Computed values

Task: estimate the PBEsol result for Na2LiFeH6 [P-3m1] (spins 120° spiral).
Answer: magnetization M 0.00 μ_B/atom

Task: estimate the PBEsol result for NdCuIn3 [I4mm].
Answer: magnetization M 0.70 μ_B/atom

Q: What does PBEsol give for Y4N2STeSe [P-1] (P-1 configuration, 80% heteroatomic pairs)?
A: The V/N is 22.3 Å3/atom.

Q: What does LDA give for the lead hafnium oxide Pb2HfO4 [I4/mmm] (P = 12 GPa)?
A: The calculated energy band gap is 1.71 eV.

Task: estimate the HSE12 result for CaCuO2 [Cmmm] (at 12 GPa) (remark: doubtful).
Answer: calculated minimum direct energy gap 0.607 eV

Task: estimate the r²SCAN result for WNb2Si3C6 [P3m1].
Answer: V/N 12.0 Å3/atom

Q: What does PBEsol give for cadmium telluride (CdTe) [P63/mmc] (P = 4 GPa)?
A: The spectral reflectance at 589 nm is 32.28 %, the n at 589 nm is 3.546, the k at 589 nm is 0.528, the n at 193 nm is 1.416 and the k at 193 nm is 2.122.
In the lab, CdTe (zincblende, F-43m) at ambient pressure shows a refractive index of 2.75 (at 1400 nm, 300 K).

Q: What does PBEsol give for the magnesium cadmium telluride MgCd2Te3 [C2] (+1.5% [100]/[010] shear strain) (remark: doubtful)?
A: The harmonic average of the effective mass of holes over crystal directions is 0.370 m0.

Q: What does r2SCAN+rVV10 give for the Co-Cd-In compound Co4CdIn3 [P4/mmm] (same cell size and shape as Co4ZnIn3)?
A: The calculated energy band gap is 0.00 eV.

Q: What does vdW-DF-C09 give for HgBrI [Cmc21] (remark: doubtful: it relaxed to a cell whose proportions differ from the given one's by over 8%)?
A: The V/N is 31.5 Å3/atom.

Q: What does SOGGA11 give for M-type LuTaO4 [C2/c] (-0.5% biaxial strain in the (001) plane)?
A: The electron effective mass m* is 1.62 m0.

Task: estimate the vdW-DF2 result for SnPtTe4 [C2/m].
Answer: E_f -0.16 eV/atom